Calculated properties

[r2SCAN meta-GGA] Ti7Mn8Sn5 in No. 87: modulus of rigidity = 40 GPa, elastic modulus = 106 GPa
[r2SCAN+rVV10] Mg10MnBi6Te2 in Pm: modulus of rigidity = 15 GPa, elastic modulus = 38 GPa
[r2SCAN+rVV10] KInTe2 in No. 140: modulus of rigidity = 14 GPa, elastic modulus = 34 GPa
[r2SCAN meta-GGA] Fe3B2 in P4/mbm: modulus of rigidity = 158.7 GPa, elastic modulus = 388 GPa
[r2SCAN meta-GGA] Re2Si in No. 63: modulus of rigidity = 135 GPa, elastic modulus = 357 GPa
[r2SCAN meta-GGA] La3Co4Ge4 in No. 139: modulus of rigidity = 40 GPa, elastic modulus = 100 GPa
[r2SCAN meta-GGA] LuTaRu4Sn2 in No. 123: modulus of rigidity = 102 GPa, elastic modulus = 262 GPa
[r2SCAN+rVV10] K2BaSnTe4 in No. 121: modulus of rigidity = 6 GPa, elastic modulus = 16 GPa
[r2SCAN meta-GGA] TiNbFe4Sn2 in No. 123: modulus of rigidity = 81 GPa, elastic modulus = 203 GPa
[r2SCAN meta-GGA] MgNi10Fe14O32 in No. 12: modulus of rigidity = 77 GPa, elastic modulus = 205 GPa
[r2SCAN meta-GGA] Co19NiAl15 in I4: modulus of rigidity = 105 GPa, elastic modulus = 263 GPa
[r2SCAN meta-GGA] Ni3SnN in No. 221: modulus of rigidity = 49 GPa, elastic modulus = 135 GPa
[r2SCAN meta-GGA] Be7C2N2 in R3m: modulus of rigidity = 133 GPa, elastic modulus = 328 GPa
[r2SCAN+rVV10] RbBa2BiTe in No. 62: modulus of rigidity = 10 GPa, elastic modulus = 25 GPa
[r2SCAN meta-GGA] ZrNb3Fe8 in No. 156: modulus of rigidity = 89 GPa, elastic modulus = 226 GPa
[r2SCAN meta-GGA] LaMoN3 in No. 8: modulus of rigidity = 43 GPa, elastic modulus = 114 GPa